Computed values

compound, space group, functional, result
Cd2SeS, P3m1, HSE, theoretical E_g 1.69 eV
tetragonal Cu2MgGeSe4, I-42m, DD-RSH-CAM, theoretical DD-RSH-CAM band gap 1.97 eV
rhombohedral LiWO3, R3c, r2SCAN+rVV10, shear modulus 103 GPa; Young's modulus E 251 GPa
tetragonal Ga2GeTe, I-42d, r²SCAN, E_f -0.24 eV atom⁻¹